Within r2SCAN+rVV10, a free-standing (111) slab of monoclinic (P21/c) HfO$_{2}$ with 5 cation layers (H$_{2}$O uptake: 2 per 49 Å² per face) (remark: not checked against measurements) is found to have a ΔE vs. bulk m-phase (P21/c) and free H$_{2}$O at 0 K of 156.8 meV per cation.
Within PBEsol on r2SCAN+rVV10 geometries, a free-standing (011) slab of monoclinic (P21/c) ZrO$_{2}$ with 8 cation layers (H$_{2}$O uptake: 5 per 38 Å² per face) (remark: not checked against measurements) is found to have a ΔE vs. bulk m-phase (P21/c) and free H$_{2}$O at 0 K of -264.0 meV per cation.